rock-salt HfN (Fm-3m) by revPBE → near-Fermi-level density of states (DOS, window half-width ≈ 0.4 eV) 0.297 states/eV per atom
B2 TiRu (Pm-3m) by DFT (PBEsol) → near-Fermi-level density of states (DOS, window half-width ≈ 0.4 eV) 0.297 states/eV per atom, isotropic shear modulus μ (Hill approximation) 117.8 GPa, VRH Young's modulus 302.6 GPa, elastic stiffness c11 452.6 GPa, elastic stiffness c12 124.8 GPa, elastic stiffness c44 94.22 GPa
TaW (P4/mmm), 3 + 3 superlattice by DFT (LDA) → near-Fermi-level density of states (DOS, window half-width ≈ 0.4 eV) 0.625 states/eV per atom
AuCu3-type ScIn3 by DFT (PBEsol) → near-Fermi-level density of states (DOS, window half-width ≈ 0.4 eV) 0.461 states/eV per atom, isotropic shear modulus μ (Hill approximation) 28.15 GPa, VRH Young's modulus 73.93 GPa, elastic stiffness c11 105.6 GPa, elastic stiffness c12 46.11 GPa, elastic stiffness c44 27.14 GPa
ZrTa3C4 (Pm-3m) by DFT (PBE) → near-Fermi-level density of states (DOS, window half-width ≈ 0.4 eV) 0.305 states/eV per atom, E_mix (ref. ZrC and TaC, both Fm-3m) -9.321 meV atom⁻¹
TiRu2 (I4/mcm) by DFT (r2SCAN) → near-Fermi-level density of states (DOS, window half-width ≈ 0.4 eV) 0.993 states/eV per atom
ordered Hf0.25Ti0.75N (Pm-3m) by revPBE → near-Fermi-level density of states (DOS, window half-width ≈ 0.4 eV) 0.408 states/eV per atom
B2 MgAg by DFT (LDA) → near-Fermi-level density of states (DOS, window half-width ≈ 0.4 eV) 0.276 states/eV per atom
HfMg2B6 (R-3m) by DFT (LDA) → near-Fermi-level density of states (DOS, window half-width ≈ 0.4 eV) 0.234 states/eV per atom
K3Ba (Fm-3m) by DFT (PBEsol) → near-Fermi-level density of states (DOS, window half-width ≈ 0.4 eV) 1.194 states/eV per atom, isotropic shear modulus μ (Hill approximation) 1.57 GPa, VRH Young's modulus 4.26 GPa, largest normal-mode wavenumber at the simulation cell's Brillouin-zone center 81.16 cm^-1, mixing energy relative to K and Ba in the Im-3m structure 132.8 meV atom⁻¹, VRH Poisson's ratio 0.354
RuOsSi2 (P4/mmm) by DFT (PBE) → near-Fermi-level density of states (DOS, window half-width ≈ 0.4 eV) 0.153 states/eV per atom
AgPb3 (Pm-3m) by DFT (PBE) → near-Fermi-level density of states (DOS, window half-width ≈ 0.4 eV) 0.439 states/eV per atom, isotropic shear modulus μ (Hill approximation) 10.20 GPa, VRH Young's modulus 28.48 GPa, largest normal-mode wavenumber at the simulation cell's Brillouin-zone center 77.92 cm^-1, VRH Poisson's ratio 0.396, speed of sound (longitudinal, polycrystalline) 2.351 km s⁻¹
A15 Nb3Ga by DFT (r2SCAN) → near-Fermi-level density of states (DOS, window half-width ≈ 0.4 eV) 1.210 states/eV per atom, largest normal-mode wavenumber at the simulation cell's Brillouin-zone center 204.0 cm^-1
alpha-Sn by revPBE → near-Fermi-level density of states (DOS, window half-width ≈ 0.4 eV) 0.067 states/eV per atom
Rh by DFT (LDA) → near-Fermi-level density of states (DOS, window half-width ≈ 0.4 eV) 1.344 states/eV per atom
TaTiC2 (P4/mmm) by SCAN (remark: doubtful) → near-Fermi-level density of states (DOS, window half-width ≈ 0.4 eV) 0.273 states/eV per atom
Li3La (Pm-3m) by DFT (PBE) → near-Fermi-level density of states (DOS, window half-width ≈ 0.4 eV) 1.389 states/eV per atom, largest normal-mode wavenumber at the simulation cell's Brillouin-zone center 262.6 cm^-1
SrCaGa8 (Cmmm) by DFT (PBEsol) → near-Fermi-level density of states (DOS, window half-width ≈ 0.4 eV) 0.233 states/eV per atom, largest normal-mode wavenumber at the simulation cell's Brillouin-zone center 247.4 cm^-1, E_mix (ref. SrGa4 and CaGa4, both I4/mmm) 1.749 meV atom⁻¹
Pb (Fm-3m) by rSCAN (remark: doubtful) → near-Fermi-level density of states (DOS, window half-width ≈ 0.4 eV) 0.468 states/eV per atom
Co3NiSi8 (Pm-3m) by DFT (PBE) → near-Fermi-level density of states (DOS, window half-width ≈ 0.4 eV) 0.300 states/eV per atom
Ti2AlB6 (R-3m) by DFT (PBEsol) → near-Fermi-level density of states (DOS, window half-width ≈ 0.4 eV) 0.177 states/eV per atom, isotropic shear modulus μ (Hill approximation) 219.6 GPa, VRH Young's modulus 505.6 GPa, largest normal-mode wavenumber at the simulation cell's Brillouin-zone center 952.8 cm^-1, E_mix (ref. TiB2 and AlB2, both P6/mmm) 27.84 meV atom⁻¹, VRH Poisson's ratio 0.151
TiN by DFT (PBE) → near-Fermi-level density of states (DOS, window half-width ≈ 0.4 eV) 0.425 states/eV per atom
MgPb3S4 (Pm-3m) by DFT (LDA) → near-Fermi-level density of states (DOS, window half-width ≈ 0.4 eV) 0.035 states/eV per atom
Cu by LAK → near-Fermi-level density of states (DOS, window half-width ≈ 0.4 eV) 0.308 states/eV per atom